First-principles data

Task: estimate the r2SCAN+rVV10 result for an antipolar o-ZrO$_2$ (100) film (Pbca, freestanding, 6 cation layers thick) (indexed with a = 10.1 Å, b = 5.3 Å, c = 5.1 Å, coverage of 1 H$_2$O per 27 Å² on each surface) (remark: not checked against measurements).
Answer: change from the bulk in the spacing between cation layers 1 and 2 (counted from the surface, mean of both faces) -0.3 %, change from the bulk in the spacing between cation layers 2 and 3 (counted from the surface, mean of both faces) 0.1 % and change from the bulk in the spacing between cation layers 3 and 4 (counted from the surface, mean of both faces) -0.2 %

Task: estimate the r2SCAN+rVV10 result for an isolated slab with 8 metal-atom layers built from bulk ferroelectric Pca21 HfO$_2$ in the (001) orientation (polar c axis, OH⁻ groups added to the positive face and H⁺ ions to the negative face, 1 of each per 26 Å² surface cell) (remark: not checked against measurements).
Answer: change from the bulk in the spacing between cation layers 1 and 2 (counted from the polarization's positive face) -4.0 %, change from the bulk in the spacing between cation layers 2 and 3 (counted from the polarization's positive face) -0.7 %, change from the bulk in the spacing between cation layers 3 and 4 (counted from the polarization's positive face) -0.5 %, change from the bulk in the spacing between cation layers 4 and 5 (counted from the polarization's positive face) -0.2 %, change from the bulk in the spacing between cation layers 5 and 6 (counted from the polarization's positive face) -0.3 % and change from the bulk in the spacing between cation layers 6 and 7 (counted from the polarization's positive face) 0.4 %